At the DFT (r2SCAN) level, tetragonal intermetallic Mg2Ir2Ga in P4/mbm, no. 127 shows an Ir 5d orbital occupancy per atom of 8.4, a centroid of the occupied Ir 5d PDOS (E_F = 0) of -3.00 eV, a Ga 4s orbital occupancy per atom of 1.3, a centroid of the occupied Ga 4s PDOS (E_F = 0) of -7.51 eV, a Ga 4p orbital occupancy per atom of 2.6 and a centroid of the occupied Ga 4p PDOS (E_F = 0) of -3.99 eV.
According to DFT (r2SCAN), rhombohedral ordered Cs0.5K0.5ReO4 in R-3m, no. 166 has an O 2p orbital occupancy per atom of 4.7 and an O 2p-band center vs. VBM (occupied states) of -1.56 eV.
At the r²SCAN+rVV10 level, Ga3Te3I in Pnma shows a Ga 4s orbital occupancy per atom of 1.2, a Ga 4s-band center vs. VBM (occupied states) of -6.40 eV, a Ga 4p orbital occupancy per atom of 1.9, a Te 5s orbital occupancy per atom of 1.7, a Te 5s-band center vs. VBM (occupied states) of -10.74 eV and a Te 5p orbital occupancy per atom of 4.1.
At the DFT (r2SCAN) level, Mn3AuN in Pm-3m shows a Mn 3d orbital occupancy per atom of 5.5, a centroid of the occupied Mn 3d PDOS (E_F = 0) of -3.01 eV, an Au 5d orbital occupancy per atom of 9.6, a centroid of the occupied Au 5d PDOS (E_F = 0) of -5.10 eV, a N 2p orbital occupancy per atom of 4.4 and a centroid of the occupied N 2p PDOS (E_F = 0) of -5.93 eV.
At the r²SCAN+rVV10 level, C4H6CdClN3O3S in P-1 shows a Cd 4d orbital occupancy per atom of 10, a Cd 4d-band center vs. VBM (occupied states) of -5.95 eV, a C 2p orbital occupancy per atom of 2.8, a C 2p-band center vs. VBM (occupied states) of -5.10 eV, an O 2p orbital occupancy per atom of 4.9 and an O 2p-band center vs. VBM (occupied states) of -2.72 eV.
At the r²SCAN+rVV10 level, orthorhombic Sr3TeS2 in Immm, no. 71 shows a Te 5s orbital occupancy per atom of 1.8, a Te 5s-band center vs. VBM (occupied states) of -9.72 eV, a Te 5p orbital occupancy per atom of 5.5, a Te 5p-band center vs. VBM (occupied states) of -1.27 eV, a S 3p orbital occupancy per atom of 5.5 and a S 3p-band center vs. VBM (occupied states) of -1.70 eV.
At the r²SCAN+rVV10 level, Ca4AuBi2 in R-3m shows an Au 5d orbital occupancy per atom of 9.9, a centroid of the occupied Au 5d PDOS (E_F = 0) of -5.09 eV, a Bi 6s orbital occupancy per atom of 1.8, a centroid of the occupied Bi 6s PDOS (E_F = 0) of -11.52 eV, a Bi 6p orbital occupancy per atom of 4.8 and a centroid of the occupied Bi 6p PDOS (E_F = 0) of -2.85 eV.
At the DFT (r2SCAN) level, BaCu2GeS4 in P3121 shows a Ge 4p orbital occupancy per atom of 2.2, a S 3p orbital occupancy per atom of 4.9 and a S 3p-band center vs. VBM (occupied states) of -3.57 eV.